First-principles data

Calculations on YBi3(AsO4)4 in P1 with r2SCAN meta-GGA yield a r2SCAN-calculated ε_inf of 4.29.